Calculated properties

With DFT (r2SCAN), we obtain for O8 P2 Sb1 Tl1 (P-3) a formation energy of -1.98 eV/atom.

Calculations on sodium beryllium phosphide (NaBeP) (P4/nmm) with DFT (r2SCAN) yield a formation energy of -0.56 eV/atom.